Calculated properties

- CsScHf2O6 [Amm2]: LAK (remark: doubtful: it includes the strain energy of another functional's geometry) energy of formation -3.39 eV per atom
- O1 Pb6 Se5 [C2/m, monoclinic]: PBE energy of formation -0.58 eV per atom
- Ba3TaSn2O9 [P4/mmm]: SevenNet-0 (machine-learned potential) energy of formation -2.49 eV per atom
- N2 O1 Ti2 [Cmc2_1, orthorhombic]: PBE energy of formation -1.85 eV per atom
- C3 Nb1 Ta1 V1 [P-3m1, trigonal], ordered P-3m1 structure with 33% unlike-atom pairs: vdW-DF-cx (remark: doubtful: it includes the strain energy of another functional's geometry) energy of formation -0.61 eV per atom
- Co4 Mo1 Ti1 [F-43m, cubic]: PBEsol energy of formation -0.14 eV per atom
- Bi2 Ga1 In1 [P-4m2, tetragonal]: vdW-DF-cx energy of formation 0.01 eV per atom
- B2 ZnAu [Pm-3m]: PET-MAD-S 1.6 (machine-learned potential) energy of formation -0.22 eV per atom [lab value: formation enthalpy = -46.1 kJ/mol (298 K)]
- N5 Nb2 Ti3 [I4/mmm, tetragonal]: MACE-MPA-0 (machine-learned potential) energy of formation -1.45 eV per atom
- Nb1 O4 Ti1 [I-4m2, tetragonal]: r2SCAN energy of formation -3.02 eV per atom
- In4 S1 Se1 Te2 [P3m1, trigonal]: r2SCAN+D3(BJ) energy of formation -0.54 eV per atom
- C3 Hf2 Ta1 [Immm, orthorhombic]: PET-MAD-S 1.6 (machine-learned potential) energy of formation -1.03 eV per atom
- Pb2GeSn [P3m1]: WC (remark: doubtful: it includes the strain energy of another functional's geometry) energy of formation 0.29 eV per atom
- La1 O4 Ta1 [P-4m2, tetragonal]: r2SCAN energy of formation -3.15 eV per atom
- Ag4 I2 O1 [I4/mmm, tetragonal]: SevenNet-l3i5 (machine-learned potential) energy of formation -0.14 eV per atom
- Cd1 O2 Zn1 [P6_3mc, hexagonal]: MACE-MPA-0+D3(BJ) (machine-learned potential) energy of formation -1.32 eV per atom
- O8 P1 Pb3 Ta1 [R3m, rhombohedral]: vdW-DF-cx (remark: doubtful: it includes the strain energy of another functional's geometry) energy of formation -2.01 eV per atom
- Cr4 Li1 O9 Tl1 [C2/m, monoclinic]: PBE+U energy of formation -1.89 eV per atom
- Mn5 Se8 [C2/m, monoclinic]: RPBE (remark: doubtful: it includes the strain energy of another functional's geometry) energy of formation -0.30 eV per atom
- Co1 Fe1 Mn1 Ni5 [Pmm2, orthorhombic]: PBEsol energy of formation -0.07 eV per atom
- Al1 O3 Y1 [C2/m, monoclinic]: PBEsol (remark: doubtful: it includes the strain energy of another functional's geometry) energy of formation -3.19 eV per atom [lab value: Al1 O3 Y1 (perovskite, Pnma): formation enthalpy = -1813.4 kJ/mol (298 K)]
- Mo3 N4 W1 [P3m1, trigonal], ordered P3m1 structure with 6% unlike-atom pairs: PET-OMat-S (machine-learned potential) energy of formation -0.44 eV per atom
- Te4 Ti1 V1 [P2/m, monoclinic]: rVV10 energy of formation -0.44 eV per atom
- Si1 Sn1 [Cm, monoclinic]: MS2 (remark: doubtful: it includes the strain energy of another functional's geometry) energy of formation 0.40 eV per atom
- H2 O1 Sn2 [C2/m, monoclinic]: r2SCAN (remark: doubtful: it includes the strain energy of another functional's geometry) energy of formation -0.28 eV per atom
- Co1 In3 Nd1 [Pnma, orthorhombic]: PBE energy of formation -0.27 eV per atom
- Pb5 S1 Se1 Te3 [I4mm, tetragonal]: PET-MAD-S 1.6 (machine-learned potential) energy of formation -0.56 eV per atom
- Ge1 I3 Na1 [P2_1/m, monoclinic]: PBE energy of formation -0.79 eV per atom
- La2 Sc1 Tl9 [P-3m1, trigonal]: PET-OMAD-S (machine-learned potential) energy of formation -0.27 eV per atom
- In4 S1 Se2 Te1 [P3m1, trigonal]: LDA energy of formation -0.44 eV per atom
- Nb1 O8 Ti1 V2 [C2/m, monoclinic]: PBEsol (remark: doubtful: it includes the strain energy of another functional's geometry) energy of formation -2.68 eV per atom
- Co1 F7 Ga1 K2 [Imma, orthorhombic]: PBE+U energy of formation -2.89 eV per atom